Computed values

Within r²SCAN, an O atom (bonded to 1 In, 1 Ga and 2 Zn; 3.93 Å from the defect) at interstitial H (charge -1; as a hydroxyl; nearest metals Ga at 2.6 Å, Zn at 2.6 Å, Ga at 2.7 Å, Zn at 2.7 Å and In at 3.0 Å) in amorphous InGaZnO4 quenched at 270 K/ps (remark: not checked against measurements; a learned potential made the glass; it may ionize in a larger cell; metals trap two of the electrons, and in HSE06 such forms are almost never as stable as charge +1; includes a lasting rearrangement of the glass; without the cell's charged background, about 0.2 eV higher per unit of positive charge; with the core hole its sign may differ) is found to have an initial-state O 1s core-level binding energy shift relative to the O average in the defect-free film of 0.31 eV and an O 1s binding energy shift without final-state effects, relative to the same atom in the absence of the defect of -0.53 eV.